Computed values

Q: What does SCAN+rVV10 give for TaNa2RbSe4 [I-42m] (at 2 GPa)?
A: The atomic volume is 28.4 A^3/atom.